Calculated properties

Within LAK on r2SCAN geometries, an O atom (bonded to 1 In and 3 Zn at 1.92 to 2.29 Å) in a-InGaZnO4 at a low density of 5.53 g/cm³ (defect-free, melt-quenched sample 3) (remark: such values missed their lab check; a learned potential made the glass) is found to have a ¹⁷O quadrupole coupling C_Q (eQV_zz/h) of -1.68 MHz.